DFT results

Task: estimate the B2GP-PLYP-D3(BJ)//ωB97X-D3(BJ) result for the gas-phase ion-pair formation e⁻ + SiH(NHMe) → SiH⁻ + NHMe⁺ (rearranged) + e⁻ (remark: not checked against measurements).
Answer: E_th (thermochemical, 0 K) 9.10 eV